Simulation summary

oxygen vacancy with H added, close to the interface between Al<sub>2</sub>O<sub>3</sub> and Ga-terminated GaAs(001), 0.1 Å into the amorphous Al2O3 from interface 1, the upper cation-terminated (001) face of GaAs against Al2O3 by r2SCAN meta-GGA (remark: one site in one model; includes a wider rearrangement of the stack; not checked against measurements) => energy required to remove the H atom to a free neutral atom at fixed defect charge +1 2.31 eV, energy required to remove the H atom to a free neutral atom at fixed defect charge 0 1.89 eV